Simulation summary

| compound | space group | case | functional | remark | result |
|---|---|---|---|---|---|
| unsupported monoclinic θ-Al2O3(001) film (C2/m, 6 cation layers) | - | indices referred to a 11.8 × 2.9 × 5.6 Å cell, in-plane lattice parameters optimized, as-cut areas used, clean surfaces | r²SCAN+rVV10 | not checked against measurements | surface energy γ (mean of both faces) 2.27 J m⁻² |
| CoH(PF3)4* → CoH(PF3)3* + PF3* on Co/Si-terminated CoSi(100) with 14.1 Si/nm² preadsorbed | - | slab area 1.56 × 10⁻¹⁴ cm² per cell | harmonic transition-state theory on RPBE//rev-vdW-DF2 | may be too fast, as any rise to the separated fragments isn't counted; the reactant is unbound in this method, so this means little | log10 k_fwd (s⁻¹) at 200 °C -8.0; log10 k_fwd (s⁻¹) at 300 °C -4.6; log10 k_fwd (s⁻¹) at 400 °C -2.2 |
| clean rutile SnO2(110) surface | - | C atom (in C5HF6O2; bonded to O and 2 C; one of 2 alike) of reacted hexafluoroacetylacetone (enol) (split into C5HF6O2 (on Sn) and H (on O)), adsorbed at a surface density of 0.78 × 10¹⁴ per cm² | PBEsol ΔSCF on r²SCAN+rVV10 geometries | not checked against measurements; other products may be lower; less sure, as electrons probably drifted into a level that the hole pulls down | core-level C 1s binding-energy shift (relative to C bonded to O and 2 C in gaseous Hhfac, a mean over 2 such atoms) -1.21 eV |
| gas-phase dissociation CoCp(NMe3) → Co(NMe3) + Cp | - | - | ωB97M-V//ωB97X-D3(BJ) | not checked against measurements | D_0 3.49 eV |
| amorphous ternary oxide containing indium and zinc in a mole ratio of 1 to 5 | - | Zn atom (neighbours O at 1.85, 1.88 and 1.89 Å; nearest metal Zn at 2.88 Å; 2.35 Å from the defect) at an O vacancy (charge +2; the missing O was bonded to 1 In and 2 Zn; nearest metals In at 2.1 Å, Zn at 2.3 Å, Zn at 2.4 Å, Zn at 3.1 Å and Zn at 3.1 Å) | HSE06 ΔSCF on r²SCAN geometries | not checked against measurements; a learned potential made the glass; without the cell's charged background, about 0.2 eV higher per unit of positive charge | Zn 2p BE shift vs. mean Zn BE of the defect-free film 0.51 eV |
| Cl-terminated Ge(100)-(2×1) (one Cl per dimer atom) | - | surface Ge atom (bonded to Cl and 2 Ge, and to O of the adsorbate; 1.7 Å below the adsorbate-free surface's top heavy atom) beside reacted RuO4 (inserted into a surface bond), adsorbed at a surface density of 0.78 × 10¹⁴ per cm² | r²SCAN+rVV10 | other products may be lower | interatomic distance between bonded Ge and Cl atoms 2.14 Å; minimum bond distance r_min(Ge–Ge) 2.46 Å; longest Ge–Ge bond length 2.52 Å; d(Ge–O_ads) 1.84 Å |
| bare anatase TiO2(101) | - | ordered monolayer of the sulfonic acid C10H5F17O3S (R-SO3H → RSO3* + H*, R = 1H,1H,2H,2H-perfluorodecyl, H* on a surface anion), 2.07 molecules per nm², 2 per cell | BEEF-vdW on rev-vdW-DF2 geometries | not checked against measurements | average reaction energy per adsorbate (uncoated surface and gas as reference, negative = favourable) -2.10 eV |
| gallium monoarsenide | - | Au at the Ga position, charge +1, spin 3/2, about C3v symmetry, nucleus: As with 3 Ga at 2.45 to 2.46 Å and 1 Au at 2.52 Å, 2.52 Å from the atom with the most spin, mean of 3 alike | PBEsol on HSE06 geometries | the ground state is unsure; not a gapped ground state in this method; rough, as it's sensitive to the k-mesh | ⁷⁵As NQCC 16.3 MHz |
| gas-phase silylation reaction PtCl2(CO)2 + SiHCl3 → Pt(SiCl3)Cl(CO)2 + HCl | - | - | ωB97M-V//ωB97X-D3(BJ) | not checked against measurements; a lower saddle may exist | H(TS) − ΣH(isolated starting reactants) at 298 K for step 2 of 2 on the singlet path 97.9 kJ mol⁻¹ |
| RuCp2 adsorbate on the bare Nb(110) surface | - | adsorbed without dissociation, 0.81/nm² | r²SCAN+rVV10 | partly dissociated, with a bond stretched by over 18% | surface deformation energy 0.67 eV; adsorbate deformation energy 7.67 eV; interaction energy (E_int) of the distorted fragments, adsorbate and surface -11.68 eV; nonlocal dispersion contribution to the adsorption energy -0.96 eV |
| amorphous ternary oxide containing indium and zinc in a mole ratio of 5 to 1 | - | In atom (with a share of the trapped electrons; neighbours O at 2.14, 2.25, 2.26 and 2.27 Å; nearest metal In at 3.03 Å; 3.35 Å from the defect) at interstitial H (charge -1; as a hydroxyl; nearest metals Zn at 2.5 Å, In at 2.6 Å, In at 2.6 Å, In at 2.7 Å and In at 3.1 Å) | LAK ΔSCF on r²SCAN geometries | not checked against measurements; a learned potential made the glass; it may ionize in a larger cell; metals trap two of the electrons, and in HSE06 such forms are almost never as stable as charge +1; includes a lasting rearrangement of the glass; without the cell's charged background, about 0.2 eV higher per unit of positive charge | In 3d BE shift vs. mean In BE of the defect-free film -0.52 eV |
| (101)-oriented alpha-cristobalite SiO2 with 4.9 Q3 Si-OH surface sites per nm² | - | band of the antisymmetric Si-O stretch of O bonded to two Si (one mode per cell) at the reacting site after the step O-H* + SiMe3(OMe) → O-SiMe2(OMe)* + CH4, computational cell 1.6 nm² in area | DFT-PBEsol | not checked against measurements; the product may have lower forms; rough, from few k-points | total in-plane IR intensity per cell (both components added) 130 km/mol |
| amorphous ternary oxide containing indium and gallium in a mole ratio of 1 to 5 | - | O atom (bonded to 4 Ga; 3.44 Å from the defect) at interstitial H (charge -1; as a hydroxyl; nearest metals Ga at 2.4 Å, Ga at 2.5 Å, Ga at 2.5 Å, Ga at 2.7 Å and Ga at 2.8 Å) | DFT-r2SCAN | not checked against measurements; a learned potential made the glass; metals trap two of the electrons, and in HSE06 such forms are almost never as stable as charge +1; without the cell's charged background, about 0.2 eV higher per unit of positive charge; with the core hole its sign may differ | initial-state O 1s core-level binding energy shift relative to the O average in the defect-free film 0.06 eV; O 1s binding energy shift without final-state effects, relative to the same atom in the absence of the defect 0.05 eV |
| amorphous ternary oxide containing gallium and zinc in a mole ratio of 1 to 2 | - | Ga atom (bonded to 4 O; 3.79 Å from the defect) at an O vacancy with one H 4.0 Å away (charge -1; as H on metal; the missing O was bonded to 1 Ga and 2 Zn; the metals nearest to the vacant site are Zn at 1.4 Å, Zn at 1.7 Å, Ga at 2.1 Å, Ga at 3.1 Å and Zn at 3.2 Å) | DFT-r2SCAN | such values missed their lab check; a learned potential made the glass; metals trap two of the electrons, and in HSE06 such forms are almost never as stable as charge +1 | ⁷¹Ga quadrupolar coupling constant C_Q -18.6 MHz; quadrupolar asymmetry parameter ηQ 0.66 |
| aqueous [Ge(H2PO4)(H2O)2]⁺ ion | - | trigonal pyramidal, singlet, ligand bound by 1 phosphoryl O, protonated at phosphoryl O ×2; ligand, in any protonation state: phosphate | ωB97M-V/SMD//B3LYP-D4 with 12 explicit outer waters | - | sum of IAO charges on the outer-shell water molecules 0.46 e |
| hafnium(IV) oxide | Pca21 | Al at the Hf position next to Ti at the Hf position, charge 0, spin 1/2, about C1 symmetry, nucleus: Ti with 7 O at 1.84 to 2.70 Å, part of the defect, 2.7 Å from the atom with the most spin | PBEsol on HSE06 geometries | a lower, rearranged state exists; the electron may be partly the host's own | integrated spin magnetization in the atom's Voronoi volume -0.004 electrons |
| unmodified palladium (111) | - | ordered monolayer of the carboxylic acid C19H38O2 (R-COOH → RCOO* + ½ H2, R = octadecyl), 5.09 molecules/nm², 1 per cell | rev-vdW-DF2 | r2SCAN+rVV10's magnetism here may be an artefact | N_gauche in the tails 0 per cell; average number of molecule–surface bonds 2 per molecule; mean molecule–substrate oxygen–palladium bond distance 2.09 Å |
| gas-phase ligand exchange WH2Cp2 + SiH2I2 → WHCp2I + SiH3I | - | - | transition-state theory with Eckart tunneling on ωB97M-V//ωB97X-D3(BJ) | not checked against measurements; part of the path wasn't followed, so the barrier may be higher | base-10 logarithm of the limiting high-pressure rate constant k∞ in cm³ molecule⁻¹ s⁻¹ at 100 °C -29.7; base-10 logarithm of the limiting high-pressure rate constant k∞ in cm³ molecule⁻¹ s⁻¹ at 200 °C -26.6; base-10 logarithm of the limiting high-pressure rate constant k∞ in cm³ molecule⁻¹ s⁻¹ at 300 °C -24.6; base-10 logarithm of the limiting high-pressure rate constant k∞ in cm³ molecule⁻¹ s⁻¹ at 400 °C -23.2 |
| amorphous ternary oxide containing indium and gallium in a mole ratio of 1 to 2 | - | O atom (bonded to 3 Ga at 1.82 to 2.31 Å), defect-free quenched configuration #3 | r²SCAN with semicore states | such values missed their lab check; a learned potential made the glass | ¹⁷O QCC (C_Q) 5.18 MHz |
| bare MgO(100) surface | - | one impact of a neutral 5 eV H atom, incident along the normal, on a line that passes 1.09 Å from O at the top and 1.11 Å from Mg at the top, slab at 0 K | r²SCAN molecular dynamics | the total energy wasn't well conserved; one trajectory, not a mean | max. recoil energy (target Mg atoms) 0.65 eV; max. recoil energy (target O atoms) 0.40 eV |
| amorphous In-Ga-Zn-O (In:Ga:Zn = 1:1:2) | - | O atom (bonded to 4 Zn; 3.61 Å from the defect) at an O vacancy holding one H (charge +1; as H on metal; the missing O was bonded to 1 In, 1 Ga and 2 Zn; nearest metals Ga at 1.8 Å, Zn at 2.2 Å, In at 2.5 Å, Zn at 2.9 Å and Ga at 3.2 Å) | HSE06 on r²SCAN geometries | such values missed their lab check; a learned potential made the glass | ¹⁷O QCC (C_Q) 3.17 MHz |
| the gas-phase dissociation Hf(GeH3)(NMe2)3 → Hf(NMe2)3 + GeH3 | - | - | B2GP-PLYP-D3(BJ)//ωB97X-D3(BJ) | not checked against measurements | D_0 3.31 eV |
| gas-phase abstraction Co(EtCp)2 + H → Co(cyclo[C(CHCH3)CHCHCHCH])(EtCp) + H2 | - | - | ωB97X-D3(BJ) | - | Hirshfeld partial charge on the Co atom of the first product 0.22 e; second-product H–H separation for the newly formed bond 0.76 Å; order of the new H–H bond in the second reaction product from Mayer analysis 1.00 |
| t-HfO2:Ca (P42/nmc) with 6.25% Ca on the cation sublattice and 3.12% charge-compensating V_O on the O sublattice | - | coherent with the (111) plane of the polar phase at 0% biaxial strain, in its own most stable orientation, one SQS supercell (Hf30Ca2O62) | DFT-r2SCAN | the same calculation in r2SCAN+rVV10 missed its lab check; the tetragonal cell is distorted, and is tetragonal only on average | energy relative to the polar orthorhombic Pca2_1 film -8.7 meV per formula unit |
| amorphous ternary oxide containing indium and gallium in a mole ratio of 2 to 1 | - | O atom (neighbours Ga at 1.87 Å (which has 4 O), Ga at 1.88 Å (4 O), In at 2.15 Å (5 O); 1.97 Å from the defect) at an O vacancy (charge 0; the missing O was bonded to 3 In and 1 Ga; nearest metals In at 1.7 Å, In at 2.0 Å, Ga at 2.2 Å, In at 2.7 Å and Ga at 3.3 Å), smeared by 1 eV, energy axis anchored to the peak position measured for ZnO | r²SCAN with half a core hole | such values missed their lab check; a learned potential made the glass; includes a lasting rearrangement of the glass | E_onset (O K-edge, σ = 0.25 Mb) 532.55 eV; O K-edge XAS centroid (528–548 eV) 539.02 eV; position of the 1st of 4 absorption peaks at the O K edge 534.8 eV; photon energy of O K-edge absorption peak 2 of 4 535.9 eV; O K-edge photoabsorption peak location (no. 3 of 4) 538.0 eV; energy position of peak 4 of 4 in the O K-edge X-ray absorption near-edge structure 540.3 eV |
| polar o-Hf0.5Zr0.5O2 co-doped on the cation sublattice with Ba (3.12%) and Ta (6.25%) | - | unstressed, one Zr15Hf14Ta2BaO64 special quasi-random structure, single-domain, long axis labelled 1, positive 3 along the polarization relative to the fluorite parent phase | r²SCAN+rVV10 | not checked against measurements | elastic constant C11 362 GPa; elastic constant C22 380 GPa; elastic constant C33 357 GPa; elastic constant C23 126 GPa; elastic constant C13 106 GPa; elastic constant C12 144 GPa |
| molybdenum monocarbide | P-6m2 | vacancy-mediated Ta diffusion, Mo-site species + V_Mo pair, chemical-potential range cut off by elemental precipitation or spontaneous vacancies, stability against other compounds not imposed | PBEsol on r²SCAN geometries | the same calculation in r2SCAN missed its lab check; diffusion in real samples may be far faster | Mo-rich activation energy for diffusion via equilibrium vacancies 9.27 eV; C-rich activation energy for diffusion via equilibrium vacancies 8.82 eV |
| wurtzite cadmium(II) selenide | - | Sc at the Cd position, μi = μi(pure element) for every species | r²SCAN+rVV10 with HSE06 band edges | not checked against measurements | formation energy with the Fermi level at midgap -2.66 eV; preferred defect charge q with the electron chemical potential at mid-gap 1 e |
| clean Si(001)-2×1 | - | band of the C-Si stretch of SiH3 bonded to C (mixed with the skeletal bend at C bonded to four Si; one mode per cell) at the reacting site after the step SiH4(g) → SiH3* + H* (at the two atoms of one dimer (bare Si and bare C)), 2.4 nm² cell | DFT-PBEsol | another conformer than in r2SCAN+rVV10; the product may have lower forms | bond length averaged over the stretching bonds 1.889 Å |
| amorphous In-Zn oxide (In:Zn = 1:1) | - | In atom (bonded to 5 O; 3.43 Å from the defect) at interstitial H (charge +1; as a hydroxyl; nearest metals Zn at 2.5 Å, Zn at 2.5 Å, In at 2.7 Å, In at 3.0 Å and In at 3.0 Å) | HSE06 on r²SCAN geometries | such values missed their lab check, which had only other elements; a learned potential made the glass | C_Q(¹¹⁵In) -132 MHz |
| amorphous ternary oxide containing gallium and zinc in a mole ratio of 1 to 5 | - | O atom (neighbours Ga at 1.82 Å (which has 3 O), Ga at 1.88 Å (4 O), Zn at 2.05 Å (4 O); 2.54 Å from the defect) at an O vacancy holding one H (charge +1; as H on metal; the missing O was bonded to 1 Ga and 3 Zn; nearest metals Ga at 1.8 Å, Zn at 2.1 Å, Zn at 2.6 Å, Zn at 2.8 Å and Ga at 3.2 Å) | r²SCAN ΔSCF | not checked against measurements; a learned potential made the glass; without the cell's charged background, about 0.2 eV higher per unit of positive charge | O 1s BE shift vs. mean O BE of the defect-free film 0.56 eV |
| Ir(111) (clean) | - | gain peak (mostly the antisymmetric C-H stretch of CH3 bonded to C; the higher in wavenumber of 2 such) in the infrared difference spectrum (after less before, reacting groups only, field normal to the surface, 20 cm-1 line width) of the step ZnEt2 → ZnEt* + Et*, computational cell 1.0 nm² in area | r²SCAN+rVV10 | such values missed their lab check in r2SCAN+rVV10; noisy force constants; the product may have lower forms | harmonic wavenumber 3043 cm^-1 |